Simulation summary

Within r²SCAN+rVV10, YH2(111) (Fm-3m) on a SrF2(111) (Fm-3m) substrate (remark: this method failed a lab check: work of separation) is found to have a work of separation of 0.38 J/m².
Within r²SCAN+rVV10, CdAs2(100) (I4122) on a Bi2Se3(0001) (R-3m) substrate is found to have a work of separation of 0.29 J/m², a shortest distance across of 2.76 Å and an interface dipole of -0.33 eV.